Calculated properties

[TASK on r²SCAN geometries] Ga-doped Si₃Ge (P-4m2, 6.25% of Ge sites substituted, 7.5×10²⁰ cm⁻³), ordered alloy, periodic array of neutral dopants, at the undoped r2SCAN lattice, no spin-orbit coupling (remark: not checked against measurements): p/N_A = 1
[r2SCAN] monoclinic (P21/c) ZrO2 with Lu on 12.5% of the cation sites and compensating vacancies on 3.12% of the O sites, stress-free, one quasi-random Zr28Lu4O62 cell: mean static dielectric constant at fixed strain = 19.1, smallest principal component of the clamped static dielectric tensor = 16.3, intermediate principal static dielectric constant at constant strain = 20.3, largest principal static ε_r at constant strain = 20.8
[scalar-relativistic ωB97M-V] neutral Kr atom interacting with a neutral Tc atom in vacuum, lowest electronic state found, classical scattering by the repulsive part of the potential, by centre-of-mass energy (remark: not checked against measurements): σ_m at 100 eV = 4.80 Å², σ_m at 300 eV = 3.03 Å², σ_m at 1000 eV = 1.63 Å², σ_m at 3000 eV = 0.849 Å²
[rev-vdW-DF2] the reaction CN* → C* + N* on Si/Ti-terminated Ti5Si3(0001) (remark: this method missed its lab check; the program warned about an electronic state): intrinsic activation energy of the surface step, from the adsorbed reactant = 1.56 eV